First-principles data

compound & symmetry & case & observed & theory & remark & result \\
\hline
RbAg3Se2 & P-3m1 & on the lattice of CsAg3Se2 & - & HSE06+BSE & - & binding energy E$_{b}$ of the lowest-energy direct exciton 0.422 eV; lowest optically allowed excitonic transition energy 2.548 eV \\
intermetallic PdAuAgIn & #131 & - & - & HSE06 & - & computed band gap 0.0 eV \\
Pb$_{3}$Sn$_{3}$S$_{2}$Se$_{4}$ & #164 & - & - & HSE06 & - & computed band gap 0.2 eV \\
Mg$_{2}$In$_{2}$IBr$_{3}$Cl$_{2}$ & #69 & - & - & PBEsol & - & atomic volume 28 Å3/atom \\
strontium zirconium oxide Sr$_{6}$ZrO$_{8}$ & #225 & - & - & r2SCAN & - & atomic volume 17 Å3/atom \\
InAl$_{3}$AsSb$_{3}$ & #160 & - & - & PET-OMAD-S (machine-learned potential) & - & bulk modulus B$_{0}$ 51 GPa \\
niobium carbide Nb$_{3}$C & #63 & with the lattice vectors of V$_{3}$C & - & PBEsol & - & total EPC strength λ 0.553; mean free path l$_{e}$ of conduction electrons at room temperature 6.049 nm \\
Li$_{3}$PO$_{4}$ & #164 & - & Li3PO4 (phase not stated): formation enthalpy = -2095.8 kJ/mol (298.15 K) & PBEsol & doubtful: it includes the strain energy of another functional's geometry & formation energy per atom -2.5 eV/atom \\
intermetallic Sr$_{2}$Au$_{3}$Pb & #166 & with the lattice vectors of Sr$_{2}$Au$_{3}$Ge & - & r2SCAN & without LO-TO splitting & highest optical phonon frequency at Γ 180 cm⁻¹ \\
PbBrI & P21/m & - & - & rVV10 & - & atomic volume 40 Å3/atom \\
intermetallic Mn$_{2}$Co & #164 & - & - & r2SCAN & doubtful & minimum optical phonon frequency ω$_{min}$ at the Γ point (imaginary modes negative) 157.9 cm⁻¹ \\
PdNi2AgIn2 & Cmmm & - & - & HSE03 & without LO-TO splitting & highest optical phonon frequency at Γ 238 cm⁻¹ \\
titanium carbide Ti$_{3}$C & #71 & - & - & LDA & - & electronic density of states near the Fermi level (within about 0.2 eV) 0.974 states/eV per atom; Fermi-surface average of v$_{F}$ 2.167 10⁵ m/s \\
strontium lead selenide SrPb$_{2}$Se$_{3}$ & #164 & - & - & PBEsol & - & bulk modulus B$_{0}$ 51 GPa \\
magnesium rhodium gallium silicide Mg$_{2}$Rh$_{4}$GaSi & #123 & - & - & MACE-MPA-0 (machine-learned potential) & without LO-TO splitting & highest optical phonon frequency at Γ 338 cm⁻¹ \\
lead carbide Pb$_{2}$C & #119 & - & - & MS2 & - & electronic density of states near the Fermi level (within about 0.2 eV) 0.501 states/eV per atom \\
Ti2Sn3C5 & P3m1 & - & - & PBEsol & - & minimum optical phonon frequency ω$_{min}$ at the Γ point (imaginary modes negative) 70.89 cm⁻¹; direction-averaged optical dielectric constant 13.20; isotropic average of the lattice thermal conductivity tensor at room temperature 48.58 W/m·K; κ$_{ph}$(300 K) perpendicular to the c axis 62.06 W/m·K; average lattice thermal conductivity of the isotopically pure crystal at room temperature 58.29 W/m·K; orientationally averaged refractive index in the long-wavelength limit 3.633 \\
MgZn4Se4Te & Cm & - & - & r2SCAN & - & length of lattice vector a 13.65 Å; b-axis lattice constant 4.113 Å; lattice parameter c 10.07 Å; density ρ 4.932 g cm⁻³; average nearest-neighbour interatomic distance 2.481 Å; cell angle beta (conventional cell) 119.7 deg \\
SnWSSe3 & P3m1 & - & - & HSE06 & doubtful & computed band gap 0.3 eV \\
intermetallic ZnZr$_{3}$ & #59 & with the lattice vectors of MgZr$_{3}$ & - & MS-PBEl & - & electronic density of states near the Fermi level (within about 0.2 eV) 0.999 states/eV per atom \\
zirconium germanide ZrGe & #63 & -3% (001) biaxial strain & - & HSE06 & without LO-TO splitting & highest optical phonon frequency at Γ 272 cm⁻¹ \\
InAl$_{3}$N$_{2}$P$_{2}$ & #156 & - & - & r2SCAN & - & length of lattice vector a 3.517 Å; lattice parameter c 12.04 Å; density ρ 3.678 g cm⁻³; average nearest-neighbour interatomic distance 2.106 Å \\
zirconium sulfide ZrS$_{2}$ & #166 & P = 1.5 GPa & - & HSE06+D3(BJ) & - & minimum optical phonon frequency ω$_{min}$ at the Γ point (imaginary modes negative) 177.9 cm⁻¹ \\
ordered Mo0.5W0.5TiSiGe3 & C2, #5 & - & - & PET-OMAD-S (machine-learned potential) & - & formation energy per atom -0.4 eV/atom \\
titanium molybdenum carbide TiMoC & #31 & - & - & r2SCAN+SOC & - & electronic density of states near the Fermi level (within about 0.2 eV) 0.306 states/eV per atom \\
SrAl2As2 & P63/mmc & - & - & r2SCAN & without LO-TO splitting & highest optical phonon frequency at Γ 423 cm⁻¹ \\
HfGe4SiN8 & R3m & - & - & PET-OMat-S (machine-learned potential) & - & bulk modulus B$_{0}$ 203 GPa \\
Hf3NbC2Si2 & P3m1 & - & - & r2SCAN & - & ρ(300 K) 46 μΩ·cm \\
beryllium zinc selenide Be$_{2}$ZnSe$_{3}$ & #9 & +1.2% (001) biaxial strain & - & r2SCAN & - & distance from Be to its farthest first-shell neighbor 2.291 Å; strain component in the direction normal to (001) -0.550 % \\
magnesium zinc oxide MgZn$_{3}$O$_{4}$ & #156 & uniaxial strain ε = +2.25% along [0001] & - & CHGNet 0.3.0 (machine-learned potential) & - & strain energy E$_{s}$ 2.008 meV/atom; uniaxial normal stress (compression negative) 2.440 GPa \\
Hf2In & P63/mmc & - & - & revTPSS & - & electronic density of states near the Fermi level (within about 0.4 eV) 0.985 states/eV per atom \\
intermetallic Zr$_{2}$MoPd & #123 & with the lattice vectors of Ti$_{2}$MoPd & - & HISS & - & minimum optical phonon frequency ω$_{min}$ at the Γ point (imaginary modes negative) 104.9 cm⁻¹ \\